Calculated properties

Within DFT-r2SCAN, W3Co2Si (Fd-3m) is found to have an E_form of -0.08 eV/atom.